Calculated properties

With HSEsol, we obtain for the (100) surface plane of RbMgMnCl6 (space group C2, No. 5) (13.0 Å slab) a computed band gap of 1.90 eV.

Calculations on Ta3TiC4 (space group R-3m, No. 166) with hybrid DFT (HSE06) yield a computed band gap of 0.00 eV.